Simulation summary

4H-SiC, W_i defect
functional: DFT (r2SCAN)
remark: the spin is unsure; a lower state may be missing
local moment on the W atom (charge +1, in its PAW sphere): 0.57 μB

HfSiO4 [I41/amd], interstitial W
functional: DFT (r2SCAN)
remark: the spin is unsure; a lower state may be missing
local moment on the W atom (charge +1, in its PAW sphere): 0.87 μB
local moment on the W atom (charge -1, in its PAW sphere): 0.80 μB

YAG (Y3Al5O12), W_Y defect
functional: DFT (r2SCAN)
remark: the spin is unsure
local moment on the W atom (charge +1, in its PAW sphere): 1.75 μB
local moment on the W atom (charge 0, in its PAW sphere): 0.90 μB

HfZrO4 [#2], W_i defect, an ordered alloy
functional: DFT (r2SCAN)
remark: the spin is unsure; a lower state may be missing
local moment on the W atom (charge +5, in its PAW sphere): 0.63 μB
local moment on the W atom (charge +3, in its PAW sphere): 0.64 μB
local moment on the W atom (charge +1, in its PAW sphere): 0.74 μB

tetragonal ZrO2, W_i defect
functional: DFT (r2SCAN)
remark: the spin is unsure; a lower state may be missing; this charge state isn't settled
local moment on the W atom (charge +5, in its PAW sphere): 0.62 μB

cubic Sc2O3 [#206], W_Sc defect, on the 8a site with 6 O neighbours at a mean 2.12 Å
functional: DFT (r2SCAN)
remark: the spin is unsure
local moment on the W atom (charge +1, in its PAW sphere): 1.63 μB
local moment on the W atom (charge 0, in its PAW sphere): 2.41 μB
local moment on the W atom (charge -1, in its PAW sphere): 1.86 μB

InAl7N8 [#8], W_In defect, an ordered alloy
functional: DFT (r2SCAN)
remark: the spin is unsure
local moment on the W atom (charge +1, in its PAW sphere): 1.57 μB
local moment on the W atom (charge 0, in its PAW sphere): 1.95 μB
local moment on the W atom (charge -1, in its PAW sphere): 2.35 μB

ScAl7N8 [#8], W_Al defect, an ordered alloy, on the 2a site with 4 N neighbours at a mean 1.91 Å
functional: DFT (r2SCAN)
remark: the spin is unsure
local moment on the W atom (charge +1, in its PAW sphere): 1.56 μB
local moment on the W atom (charge -1, in its PAW sphere): 1.37 μB
local moment on the W atom (charge -2, in its PAW sphere): 1.63 μB

rutile TiO2, W_i defect
functional: DFT (r2SCAN)
remark: the spin is unsure; a lower state may be missing; this charge state isn't settled
local moment on the W atom (charge +1, in its PAW sphere): 0.59 μB